| Formula | Space group | Functional | Result |
|---|---|---|---|
| FeCo5Ni2 | I4/mmm | WC | net magnetic moment 1.5 μB/atom |
| Nb3V2C2N3 | No. 156 | r²SCAN | density of states within about 0.4 eV of the Fermi level 0.506 states/eV per atom |